Fe₄Co(010) surface (space group Fmmm), film thickness 4.0 Å by r2SCAN => magnetic moment 2.66 μB/atom
Pd₃Ni₇(100) surface (space group C2/m), film thickness 6.4 Å by PBEsol => magnetic moment 0.61 μB/atom